DFT results

A surface O atom (bonded to H and Al, and to Al of the adsorbate; donating 2 H bonds to O; 0.3 Å above the adsorbate-free surface's top heavy atom) beside intact adsorbed AlCl3 on hydroxylated α-Al₂O₃(0001) slab carrying 15.3 bridging OH groups per square nanometer of surface (adsorbed at a surface density of 0.73 × 10¹⁴ per cm²) was studied in r²SCAN+rVV10, where its bond length O-H equals 0.99 Å, its bond length O-Al equals 1.95 Å, its bond length O-Al (to the adsorbate) equals 1.82 Å and its shortest hydrogen-bond length from H to its acceptor (donated to O) equals 1.93 Å.

A surface O atom (bonded to H and Si, and to Ta of the adsorbate; 0.1 Å above the adsorbate-free surface's top heavy atom) beside intact adsorbed Ta(NMe2)5 on Si(100)-(2×1):H,OH with one of each on every dimer and all OH along the same edge of the row (adsorbed at a surface density of 0.85 × 10¹⁴ per cm²) was studied in r²SCAN+rVV10, where its bond length O-H equals 0.97 Å, its bond length O-Si equals 1.69 Å and its bond length O-Ta (to the adsorbate) equals 2.55 Å.

An O atom (in C5H14InO; bonded to H, C and In; accepting an H bond from O, donating an H bond to O) of reacted InMe2(OiPr) (turned into C5H14InO (with H from the slab, on O)) on low-cristobalite SiO₂ (101) facet terminated by single silanols at 4.9/nm² (adsorbed at a surface density of 0.61 × 10¹⁴ per cm²) was studied in r²SCAN+rVV10 (remark: other products may be lower), where its bond length O-H equals 0.99 Å, its bond length O-C equals 1.46 Å, its bond length O-In equals 2.35 Å, its hydrogen-bond length from H to its acceptor (accepted from O) equals 1.88 Å, its hydrogen-bond length from H to its acceptor (donated to O) equals 1.78 Å and its height above the adsorbate-free surface's top heavy atom equals 1.4 Å.

Within r²SCAN+rVV10, a surface O atom (bonded to H and 3 Mg, and to Mg of the adsorbate; 0.1 Å above the adsorbate-free surface's top heavy atom; one of 2 alike) beside the adsorbed product of the step O-Mg(C5H5)* + H2O → O-Mg(OH)* + CpH (earlier: MgCp2 binds at O-H and loses Cp as CpH) on hydroxylated MgO(111) substrate with 13.1 × 10¹⁴ bridging OH groups/cm² (adsorbed at a surface density of 1.09 × 10¹⁴ per cm²) (remark: the product may have lower forms) is found to have a bond length O-H of 0.96 Å, a shortest bond length O-Mg of 2.08 Å, a longest bond length O-Mg of 2.12 Å and a bond length O-Mg (to the adsorbate) of 2.06 Å.

Within r²SCAN+rVV10, an O atom (bonded to H and C; donating an H bond to F, donating an H bond to O) of intact adsorbed hexafluoroacetylacetone (enol) on fluorinated (1̄11) facet of m-HfO₂ (θ_F = 18.3 nm⁻²) (adsorbed at a surface density of 0.76 × 10¹⁴ per cm²) (remark: the surface is metastable, as it has a lower form; a bond of the surface opens) is found to have a bond length O-H of 0.99 Å, a bond length O-C of 1.29 Å, a hydrogen-bond length from H to its acceptor (donated to F) of 1.71 Å, a hydrogen-bond length from H to its acceptor (donated to O) of 2.29 Å and a height above the adsorbate-free surface's top heavy atom of 1.2 Å.

Within r²SCAN+rVV10, a surface O atom (bonded to H, and to P of the adsorbate; 1.8 Å above the adsorbate-free surface's top heavy atom) beside reacted PH3 (split into HP (on Ir and O), OH (with O from the slab, with no bond to the surface) and H (on Ir)) on Ir(111), with a quarter layer of O in fcc hollows (2×2) (coverage 0.98 per nm²) (remark: other products may be lower) is found to have a bond length O-H of 0.97 Å and a bond length O-P (to the adsorbate) of 1.61 Å.

Within r²SCAN+rVV10, an O atom (bonded to H and C; donating an H bond to O) of intact adsorbed EtCOOH on Mo(110)-(2×1)-O (θ = 1/2, 3-fold hollow sites) (adsorbed at a surface density of 0.89 × 10¹⁴ per cm²) is found to have a bond length O-H of 1.04 Å, a bond length O-C of 1.29 Å, a hydrogen-bond length from H to its acceptor (donated to O) of 1.50 Å and a height above the adsorbate-free surface's top heavy atom of 2.3 Å.

An O atom (in H2O; bonded to 2 H, and to Rh of the surface) of reacted H2O2 (split into O (on Rh) and H2O (on Rh)) on pristine rhodium (111) substrate (adsorbed at a surface density of 1.01 × 10¹⁴ per cm²) was studied in r²SCAN+rVV10 (remark: other products may be lower), where its bond length O-H equals 0.97 Å, its bond length O-Rh (to the surface) equals 2.25 Å and its height above the adsorbate-free surface's top heavy atom equals 2.3 Å.

An O atom (bonded to H and C; donating an H bond to O) of gaseous hexafluoroacetylacetone (enol) (Hhfac) (isolated molecule) was studied in r²SCAN+rVV10, where its bond length O-H equals 1.01 Å, its bond length O-C equals 1.31 Å and its hydrogen-bond length from H to its acceptor (donated to O) equals 1.60 Å.

Within r²SCAN+rVV10, a surface O atom (bonded to H and Ga, and to In of the adsorbate; 0.8 Å above the adsorbate-free surface's top heavy atom) beside intact adsorbed InCp on amorphous InGaZnO4 with 6.9 OH per nm² (coverage 0.86 per nm²) (remark: one small patch, and a learned potential made the glass; the surface is metastable, as it has a lower form; partly dissociated, with a bond stretched by over 18%) is found to have a bond length O-H of 0.96 Å, a bond length O-Ga of 1.91 Å and a bond length O-In (to the adsorbate) of 2.23 Å.

A surface O atom (bonded to H and Si, and to Zr of the adsorbate; donating an H bond to O; level with the adsorbate-free surface's top heavy atom; one of 2 alike) beside reacted Zr(NMe2)4 (turned into C8H26N4Zr (with H2 from the slab, on O)) on (0001) face of SiC (4H polytype) bearing one OH per uppermost Si atom (adsorbed at a surface density of 1.02 × 10¹⁴ per cm²) was studied in r²SCAN+rVV10 (remark: an idealized termination; other products may be lower), where its bond length O-H equals 0.97 Å, its bond length O-Si equals 1.68 Å, its bond length O-Zr (to the adsorbate) equals 2.77 Å and its hydrogen-bond length from H to its acceptor (donated to O) equals 2.07 Å.

An O atom (in OH; bonded to H, and to 3 Ta of the surface) of reacted acetic acid (split into C2H3O (on Ta) and OH (on Ta)) on pristine tantalum (110) substrate (adsorbed at a surface density of 0.81 × 10¹⁴ per cm²) was studied in r²SCAN+rVV10 (remark: other products may be lower), where its bond length O-H equals 0.96 Å, its shortest bond length O-Ta (to the surface) equals 2.20 Å, its longest bond length O-Ta (to the surface) equals 2.28 Å and its height above the adsorbate-free surface's top heavy atom equals 1.4 Å.

Within r²SCAN+rVV10, an O atom (bonded to H and C, and to Ru of the surface) of intact adsorbed BuOH on pristine ruthenium (0001) substrate (adsorbed at a surface density of 0.99 × 10¹⁴ per cm²) is found to have a bond length O-H of 0.97 Å, a bond length O-C of 1.45 Å, a bond length O-Ru (to the surface) of 2.24 Å and a height above the adsorbate-free surface's top heavy atom of 2.3 Å.

Within r²SCAN+rVV10, a surface O atom (bonded to H and Ga, and to Hf of the adsorbate; 0.3 Å below the adsorbate-free surface's top heavy atom; one of 2 alike) beside the adsorbed product of the step O-H* + Hf(NEtMe)4 → O-Hf(NEtMe)3* + HNEtMe on hydroxylated β-Ga₂O₃(010) (5.8 terminal OH/nm², 5.8 bridging OH/nm²) (adsorbed at a surface density of 0.73 × 10¹⁴ per cm²) (remark: the product may have lower forms) is found to have a bond length O-H of 0.96 Å, a bond length O-Ga of 1.85 Å and a bond length O-Hf (to the adsorbate) of 2.30 Å.

An O atom (bonded to H and C) of gaseous pivalic acid (tBuCOOH) (in the isolated-molecule limit) was studied in r²SCAN+rVV10, where its bond length O-H equals 0.97 Å and its bond length O-C equals 1.36 Å.

Within r²SCAN+rVV10, a surface O atom (bonded to H and 3 Zn; level with the surface's top heavy atom; one of 6 alike) of hydroxyl-terminated wurtzite ZnO(0001) with bridging OH at a surface density of 5.6 nm⁻² (remark: the slab has an unscreened polarization field) is found to have a bond length O-H of 0.96 Å, a shortest bond length O-Zn of 2.09 Å and a longest bond length O-Zn of 2.21 Å.

An O atom (in C7H12NOZr; bonded to H and Zr, and to Zr of the surface) of the adsorbed product of the step O-Zr(C5H5)(NMe2)2* + H2O → O-Zr(C5H5)(NMe2)(OH)* + HNMe2 (earlier: ZrCp(NMe2)3 binds at O-H and loses NMe2 as HNMe2) on hydroxylated m-ZrO₂(1̄11) slab with 4.5 bridge-bonded OH per nm² of surface (adsorbed at a surface density of 0.75 × 10¹⁴ per cm²) was studied in r²SCAN+rVV10 (remark: the product may have lower forms), where its bond length O-H equals 0.96 Å, its bond length O-Zr equals 2.13 Å, its bond length O-Zr (to the surface) equals 2.19 Å and its height above the adsorbate-free surface's top heavy atom equals 0.8 Å.